Simulation summary

| compound | space group | case | functional | remark | substitutional energy [eV] |
|---|---|---|---|---|---|
| zinc-blende GaN | - | W-on-Ga substitution, on 1 of 16 sublattice sites | GAM | - | 4.78 |
| 2H-Ge | - | substitutional Ru atom, on 1 of 48 sublattice sites | PET-MAD-S 1.6 (machine-learned potential) | - | 1.54 |
| Ga2AlB2As5 | R3m | Cd-on-Ga substitution (site 2 of 2), on 1 of 6 sublattice sites | r2SCAN+D3(BJ) | doubtful: it includes the strain energy of another functional's geometry | 1.51 |
| Cd3S2Te | Fdd2 | I-on-S substitution (site 3 of 3), on 1 of 8 sublattice sites | DFT-r2SCAN | - | 1.39 |